DFT results

FeIr3 [Pm-3m] by PBE (remark: not the ground state) => magnetization M 0.8 μB/atom
Bi2ClErO4 [#123] by PBEsol => magnetization M 0.4 μB/atom
corundum O3V2 [#167], +1.2% uniaxial deformation along [0001] by PBEsol => magnetization M 0.4 μB/atom
MnFe6Pt [P4/mmm], +1% uniaxial strain along [110] by PBE => magnetization M 2.1 μB/atom
barium lanthanum ruthenium sulfide Ba2LaRuS6 [#148], external pressure of 1.5 GPa by r2SCAN => magnetization M 0.3 μB/atom
Co3Pd3In2Bi2 intermetallic [#25] by revPBE => magnetization M 0.3 μB/atom
lead iron oxide Pb2FeO3 [#71] by PBEsol => magnetization M 0.5 μB/atom
MnFeNi2 intermetallic [#44], (100) biaxial strain, ε = -0.5% by PBEsol => magnetization M 0.0 μB/atom